First-principles data

Compound, Symmetry, System, Theory, Result
La3MnNi8, "R3m, rhombohedral", -, r2SCAN, magnetic moment per atom 0.43 μ_B/atom
TlAuH2Cl8, "P-1, triclinic", -, r2SCAN+rVV10, bandgap pressure coefficient α_P -123 meV/GPa; calculated derivative of the band gap with respect to ln V 1.22 eV; calculated dE_g^dir/d ln V 1.27 eV; K 10.0 GPa
Ca3Y3AgTe8, "R-3m, rhombohedral", -, r2SCAN+rVV10, ⟨V_Bader⟩(Ag) 21.6 Å3; ⟨V_Bader⟩(Ca) 14.7 Å3; ⟨V_Bader⟩(Y) 16.4 Å3; ⟨V_Bader⟩(Te) 45.6 Å3
Ru3RhAl4, "P4/mmm, tetragonal", -, r2SCAN, "resistivity × MFP, worst axis 15.5 ×10⁻¹⁶ Ω m²"
Nb2MoIr, "P4/mmm, tetragonal", -, r2SCAN, DOS at the Fermi level (SOC included) 0.72 per eV per atom
NaSnVO5, "C2/c, monoclinic", -, r2SCAN + SOC, hole-band spin splitting 0.00 meV; valence-band spin-splitting strength α_v 0.00 eV Å; spin-orbit-induced spin splitting in the conduction band 0.00 meV; CB spin-splitting coefficient α 0.00 eV Å
Sc3Mg4Au4, "Immm, orthorhombic", -, r2SCAN, elastic constant C44 31.7 GPa; elastic constant C55 33.3 GPa; elastic constant C66 39.6 GPa
La2Ir3AgAs4, P-4m2, 193Ir Mössbauer spectrum, r2SCAN, mean IS (vs. metallic Ir) -0.32 mm/s